First-principles data

With TASK on r2SCAN+rVV10 geometries, we obtain for 2H-MoS2 (space group P63/mmc) with Nb replacing 4.17% of the Mo atoms (7.7×10²⁰ cm⁻³) (periodically doped bulk layered solid, neutral dopants, cell held at the pristine r2SCAN+rVV10 size and shape, no spin-orbit interaction) (remark: not checked against measurements) an εv − εF of 0.372 eV and an εc − εF of 1.542 eV. Calculations on silicon-doped InP (F-43m) with a dopant concentration of 6.1×10²⁰ atoms/cm³ (3.12% of the phosphorus replaced) (ordered neutral dopants, r2SCAN+rVV10 lattice parameters of the pristine host, spin-orbit coupling neglected) with TASK on r2SCAN geometries (remark: not checked against measurements) yield a distance of the Fermi level below the top of the valence band when as many holes are added to the undoped host's rigid bands of 0.183 eV and a Fermi-level density of states N(EF) for the same number of holes in rigid host bands of 5.1e+21 per eV per cm³. With HSE06 on r2SCAN geometries, we obtain for Si3Ge (space group P-4m2) with 12.5% of the Ge atoms replaced by Ga (1.5×10²¹ cm⁻³) (periodically doped ordered alloy, neutral impurities, r2SCAN cell parameters from before doping, excluding SOC) (remark: not checked against measurements) an εv − εF of 0.413 eV and an εc − εF of 1.228 eV. Calculations on cadmium-doped InAs (F-43m) with a dopant concentration of 5.6×10²⁰ atoms/cm³ (3.12% of the indium replaced) (ordered neutral dopants, r2SCAN+rVV10 lattice parameters of the pristine host, spin-orbit coupling neglected) with HSE06 on r2SCAN geometries (remark: not checked against measurements) yield an εv − εF of 0.187 eV and an εc − εF of 0.553 eV. Calculations on 1.85 at.% B-substituted Si (Fd-3m, impurity density 9.2×10²⁰ cm⁻³) (periodic charge-neutral doping, pristine r2SCAN lattice constants, SOC not included) with TASK on r2SCAN geometries (remark: not checked against measurements) yield an εv − εF for the undoped host with a jellium background at matched hole concentration of 0.323 eV. With TASK on r2SCAN geometries, we obtain for Si3Ge (P-4m2) with Al on 1.04% of the Si sites (3.8×10²⁰ cm⁻³) (ordered alloy, periodic array of neutral dopants, site beside 2 Si and 2 Ge, at the undoped r2SCAN lattice, site symmetry mm2, no spin-orbit coupling) (remark: not checked against measurements; another form is close in energy, and other methods may prefer it) a distance of the Fermi level below the top of the valence band when as many holes are added to the undoped host's rigid bands of 0.209 eV and a Fermi-level density of states N(EF) for the same number of holes in rigid host bands of 3e+21 per eV per cm³. With HSE06 on r2SCAN geometries, we obtain for heavily boron-doped SiGe (F-43m, 1.5×10²¹ dopant atoms/cm³ on 6.25% of the silicon sites) (periodically doped ordered alloy, neutral impurities, r2SCAN cell parameters from before doping, excluding SOC) (remark: not checked against measurements) an εv − εF of 0.452 eV and an εc − εF of 1.487 eV. With LAK on r2SCAN geometries, we obtain for thallium-doped SiGe (F-43m) with a dopant concentration of 7.3×10²⁰ atoms/cm³ (3.12% of the germanium replaced) (periodically doped ordered alloy, neutral impurities, r2SCAN cell parameters from before doping, excluding SOC) (remark: not checked against measurements) an εv − εF for the undoped host with a jellium background at matched hole concentration of 0.289 eV. With TASK on r2SCAN geometries, we obtain for aluminum-doped SiGe (F-43m) with a dopant concentration of 3.7×10²⁰ atoms/cm³ (1.56% of the silicon replaced) (periodically doped ordered alloy, neutral impurities, r2SCAN cell parameters from before doping, excluding SOC) (remark: not checked against measurements) an εv − εF of 0.207 eV and an εc − εF of 1.276 eV. With r2SCAN, we obtain for heavily thallium-doped SiGe (F-43m, 1.5×10²¹ dopant atoms/cm³ on 6.25% of the silicon sites) (periodically doped ordered alloy, neutral impurities, r2SCAN cell parameters from before doping, excluding SOC) (remark: not checked against measurements) an εv − εF of 0.395 eV and an εc − εF of 0.953 eV. With LAK on r2SCAN geometries, we obtain for P-4m2 Si3Ge with 2.5×10²⁰ Al atoms/cm³ occupying 2.08% of the Ge positions (periodically doped ordered alloy, neutral impurities, r2SCAN cell parameters from before doping, excluding SOC) (remark: not checked against measurements) an εv − εF of 0.151 eV and an εc − εF of 1.047 eV. Calculations on SiGe (F-43m) with Al on 3.12% of the Ge sites (7.3×10²⁰ cm⁻³) (ordered alloy, periodic array of neutral dopants, at the undoped r2SCAN lattice, no spin-orbit coupling) with HSE06 on r2SCAN geometries (remark: not checked against measurements) yield an εv − εF for the undoped host with a jellium background at matched hole concentration of 0.295 eV. Calculations on 1.0×10²¹ cm⁻³ In-doped SiC (polytype 4H, P63mc, Si-site dopant fraction 2.08%) (ordered neutral h-site dopants, 4 C neighbors, undoped-host lattice (r2SCAN), site sym. 3m, w/o SOC) with r2SCAN (remark: not checked against measurements; another form is close in energy, and other methods may prefer it) yield a distance of the Fermi level below the top of the valence band when as many holes are added to the undoped host's rigid bands of 0.163 eV and a Fermi-level density of states N(EF) for the same number of holes in rigid host bands of 9.3e+21 per eV per cm³. With r2SCAN, we obtain for germanium-doped InP (F-43m) with a dopant concentration of 6.1×10²⁰ atoms/cm³ (3.12% of the phosphorus replaced) (ordered neutral dopants, r2SCAN+rVV10 lattice parameters of the pristine host, spin-orbit coupling neglected) (remark: not checked against measurements) an εv − εF for the undoped host with a jellium background at matched hole concentration of 0.175 eV. With LAK on r2SCAN geometries, we obtain for zinc-doped GaAs (F-43m) with a dopant concentration of 3.4×10²⁰ atoms/cm³ (1.56% of the gallium replaced) (periodic charge-neutral doping, pristine r2SCAN lattice constants, SOC not included) (remark: not checked against measurements) a distance of the Fermi level below the top of the valence band when as many holes are added to the undoped host's rigid bands of 0.141 eV and a Fermi-level density of states N(EF) for the same number of holes in rigid host bands of 3.7e+21 per eV per cm³. Calculations on Si (Fd-3m) with In on 0.463% of the Si sites (2.3×10²⁰ cm⁻³) (periodic array of neutral dopants, at the undoped r2SCAN lattice, no spin-orbit coupling) with r2SCAN (remark: not checked against measurements) yield an εv − εF for the undoped host with a jellium background at matched hole concentration of 0.118 eV. Calculations on SiGe (F-43m) with Ga on 1.56% of the Si sites (3.7×10²⁰ cm⁻³) (ordered alloy, periodic array of neutral dopants, at the undoped r2SCAN lattice, no spin-orbit coupling) with TASK on r2SCAN geometries (remark: not checked against measurements) yield an εv − εF of 0.209 eV and an εc − εF of 1.271 eV. With LAK on r2SCAN+rVV10 geometries, we obtain for 2H-WS2 (P63/mmc) with N on 1.56% of the S sites (5.7×10²⁰ cm⁻³) (bulk layered crystal, periodic array of neutral dopants, at the undoped r2SCAN+rVV10 lattice, no spin-orbit coupling) (remark: not checked against measurements) an εv − εF for the undoped host with a jellium background at matched hole concentration of 0.368 eV. Calculations on P-4m2 Si3Ge with 7.5×10²⁰ B atoms/cm³ occupying 6.25% of the Ge positions (periodically doped ordered alloy, neutral impurities, r2SCAN cell parameters from before doping, excluding SOC) with r2SCAN (remark: not checked against measurements) yield a distance of the Fermi level below the top of the valence band when as many holes are added to the undoped host's rigid bands of 0.285 eV and a Fermi-level density of states N(EF) for the same number of holes in rigid host bands of 4.4e+21 per eV per cm³. Calculations on Mg-substituted GaN (P63mc, Ga-site dopant fraction 6.25%, dopant concentration 2.7×10²¹ cm⁻³) (periodic charge-neutral doping, pristine r2SCAN lattice constants, SOC not included) with TASK on r2SCAN geometries (remark: not checked against measurements) yield a distance of the Fermi level below the top of the valence band when as many holes are added to the undoped host's rigid bands of 0.276 eV and a Fermi-level density of states N(EF) for the same number of holes in rigid host bands of 1.5e+22 per eV per cm³. With LAK on r2SCAN geometries, we obtain for heavily germanium-doped GaAs (F-43m, 1.4×10²¹ dopant atoms/cm³ on 6.25% of the arsenic sites) (periodic charge-neutral doping, pristine r2SCAN lattice constants, SOC not included) (remark: not checked against measurements) a distance of the Fermi level below the top of the valence band when as many holes are added to the undoped host's rigid bands of 0.342 eV and a Fermi-level density of states N(EF) for the same number of holes in rigid host bands of 6.5e+21 per eV per cm³. With LAK on r2SCAN+rVV10 geometries, we obtain for 2H-WS2 (space group P63/mmc) with As replacing 1% of the S atoms (3.7×10²⁰ cm⁻³) (periodically doped bulk layered solid, neutral dopants, cell held at the pristine r2SCAN+rVV10 size and shape, no spin-orbit interaction) (remark: not checked against measurements) an εv − εF for the undoped host with a jellium background at matched hole concentration of 0.277 eV. With HSE06 on r2SCAN geometries, we obtain for heavily magnesium-doped InAs (F-43m, 1.1×10²¹ dopant atoms/cm³ on 6.25% of the indium sites) (ordered neutral dopants, r2SCAN+rVV10 lattice parameters of the pristine host, spin-orbit coupling neglected) (remark: not checked against measurements) an εv − εF of 0.282 eV and an εc − εF of 0.785 eV. Calculations on 0.781 at.% Al-substituted Si (Fd-3m, impurity density 3.9×10²⁰ cm⁻³) (periodic charge-neutral doping, pristine r2SCAN lattice constants, SOC not included) with r2SCAN (remark: not checked against measurements) yield a distance of the Fermi level below the top of the valence band when as many holes are added to the undoped host's rigid bands of 0.164 eV and a Fermi-level density of states N(EF) for the same number of holes in rigid host bands of 3.6e+21 per eV per cm³.